[SCAN] InGaAsP (Pm) (remark: doubtful: it includes the strain energy of another functional's geometry): energy relative to the Pmc21 order = 11.77 meV/atom